When the band of the Hf-O stretch of O bonded to two Al and Hf (mixed with the skeletal bend at Al bonded to six O; Al-O stretch of O bonded to two Al and Hf; one mode per cell) at the reacting site after the step O-H* + HfI4 → O-HfI3* + HI on hydroxylated α-Al2O3(0001), with 15.3 bridging OH per nm² (1.4 nm² cell) is calculated with PBEsol (remark: not checked against measurements; the product may have lower forms), the IR intensity per cell with the field normal to the surface is 100 km/mol.
We ran PBE0-D3(BJ)/SMD//B3LYP-D4 with no outer waters on the aqueous speciation reaction [WO(OH)3(H2O)2] + HF = [WOF(OH)2(H2O)2] + H2O (remark: not checked against measurements, and ωB97M-V/SMD's mean absolute error on binding constants is 8.1 log units) and found that its base-10 logarithm of the equilibrium constant at 25 °C is 7.5.
When a freestanding (-111)-oriented monoclinic HfO2 (P21/c) thin film with a thickness of 4 cation layers (bare) is calculated with r2SCAN+rVV10 (remark: not checked against measurements), the average bond length of 2-fold coordinated surface O is 1.97 Å, the average Bader charge of surface O_2c is -1.21 e, the average bond length of 3-fold coordinated surface O is 2.13 Å, the average Bader charge of surface O_3c is -1.33 e, the average bond length of 4-fold coordinated surface O is 2.18 Å and the average Bader charge of surface O_4c is -1.36 e.
When an O atom (bonded to 1 In and 2 Zn; to 1 In and 3 Zn without the defect; 3.65 Å from the defect) at interstitial H (charge +1; as a hydroxyl; nearest metals Zn at 2.7 Å, Zn at 2.7 Å, Zn at 2.7 Å, Zn at 3.5 Å and In at 3.8 Å) in amorphous InGaZnO4 of low density (5.24 g/cm³) is calculated with r2SCAN (remark: such values missed their lab check; a learned potential made the glass), the electric quadrupole coupling constant C_Q of the O-17 nucleus is 4.12 MHz and the asymmetry parameter of the nuclear quadrupole interaction is 0.24.
When the reaction (CH3)2NNH2* → CH3N(CH2)NH2* + H* on Cu(111) is calculated with optB88-vdW//rev-vdW-DF2 (remark: not checked against measurements), the reaction energy E_rxn, non-interacting separate adsorbates is 0.66 eV.
When gold at an interstitial site in c-silicon (with the pure elements as reservoirs) is calculated with r2SCAN with HSE06 band edges (remark: a lower state may be missing; not checked against measurements), the formation energy ΔEf with the Fermi level at the center of the bandgap is 2.65 eV and the stable charge state q at midgap EF is 1 e.
When the reaction [C4H9S]* + GaCl3 → Cl* + [C4H9S]GaCl2* at a full inhibitor layer of butanethiol (bound by BuSH → C4H9S* + ½ H2; 5.9 per nm²) on bare Mo(110) slab (1.54 nm² cell, gas at 10 Pa) is calculated with transition-state theory on r2SCAN+rVV10 (remark: not checked against measurements; from a constrained structure, not a true saddle; the top may be a constrained point on the way into the layer; with estimated vibrations), the log10 of the net turnover frequency in s⁻¹ at 150 °C, neglecting competing reactions is -16.6, the log10 of the net turnover frequency in s⁻¹ at 250 °C, neglecting competing reactions is -13.5 and the log10 of the net turnover frequency in s⁻¹ at 350 °C, neglecting competing reactions is -11.3.
When the gas-phase dissociation Zn(CF3)⁺ → Zn + CF3⁺ is calculated with ωB97M-V//ωB97X-D3(BJ) (remark: not checked against measurements), the E_diss at 0 K is 1.45 eV.